DFT results

HSE06 run on alpha-zinc molybdate finished: net spin moment = 0.00 μB per atom